{"formula": "Ag₃₂AsO₁₆N₁₅S₈", "sg": "P1", "xc": "r2SCANh", "computed band gap in the presence of spin-orbit coupling [eV]": 1.74, "volumetric mass density [g/cc]": 6.33, "signed distance to the hull of all other phases (positive above) [meV/atom]": 404}
{"formula": "Ba₆Sr₄V₆O₂₅", "sg": "P3", "xc": "r2SCAN meta-GGA", "cell volume per atom [Å3/atom]": 16.8}
{"formula": "Ca8Cu8BiP7", "sg": "P-6m2", "xc": "r2SCAN meta-GGA", "modulus of rigidity [GPa]": 51, "modulus of elasticity [GPa]": 125}
{"formula": "Ba₃PbBi₄O₁₂", "sg": "R3̄", "xc": "r2SCAN meta-GGA", "volumetric mass density [g/cc]": 8.31, "E_coh per atom [eV/atom]": 4.38}
{"formula": "fluorite-type PtIn₂", "case": "H interstitial (Hᵢ)", "xc": "r2SCAN meta-GGA", "Eb of one added H atom [eV]": -0.54, "partial atomic volume of a single added H atom [Å³]": 4.3, "M_tot(host cell + one H atom) − M_tot(host cell) [μ_B]": 0.00}
{"formula": "K₂BaGa₄Si₈Te₂₄", "sg": "P222", "xc": "HSE06 hybrid DFT", "computed smallest direct band-gap energy Eg,dir [eV]": 0.86}
{"formula": "LiCuSb₂S₄", "sg": "Pm", "xc": "HSE06 hybrid DFT", "computed band gap [eV]": 1.27}
{"formula": "Ca₃Ga₃SbSi₂O₁₄", "sg": "P321", "xc": "G0W0 with spin-orbit coupling", "computed band gap [eV]": 6.58}